Within PBEsol on HSE06 geometries, the F_i-F_i complex in 4H-carborundum (4H polytype, charge -1, spin 1/2, about Cs symmetry, nucleus: Si with 4 C at 1.89 Å, 3.04 Å from the atom with the most spin) (remark: this charge is never the stable one; the isotropic part lacks core polarization) is found to have a ²⁹Si isotropic hyperfine coupling constant of -14.9 MHz and a ²⁹Si anisotropic hyperfine parameter b (with A∥ = a + 2b) of -0.78 MHz. The Ge_Si-Zn_Si complex in diamond cubic elemental silicon (Fd-3m) (charge 0, spin 1, about Cs symmetry, nucleus: Si with 3 Si at 2.35 to 2.36 Å and 1 Ge at 2.40 Å, 2.4 Å from the atom with the most spin, mean of 2 alike) was studied in HSE06 (remark: the ground state is unsure; the isotropic part lacks core polarization), where its ²⁹Si isotropic hyperfine coupling constant equals -1.34 MHz and its ²⁹Si anisotropic hyperfine parameter b (with A∥ = a + 2b) equals -2.70 MHz. Pt_Si in beta-trisilicon tetranitride (charge +1, spin 1/2, about Cs symmetry, nucleus: Si with 4 N at 1.72 to 1.73 Å, 3.15 Å from the atom with the most spin, mean of 2 alike) was studied in HSE06 (remark: the isotropic part lacks core polarization), where its ²⁹Si isotropic hyperfine coupling constant equals -12.8 MHz and its ²⁹Si anisotropic hyperfine parameter b (with A∥ = a + 2b) equals -1.61 MHz. S_O in quartz (silicon(IV) oxide) (P3221) (charge +1, spin 1/2, about C1 symmetry, nucleus: Si with 3 O at 1.58 to 1.59 Å and 1 S at 2.17 Å, 2.17 Å from the atom with the most spin, mean of 2 alike) was studied in DD-PBE0 on HSE06 geometries (remark: the isotropic part lacks core polarization), where its ²⁹Si isotropic hyperfine coupling constant equals 21.2 MHz and its ²⁹Si anisotropic hyperfine parameter b (with A∥ = a + 2b) equals 0.56 MHz.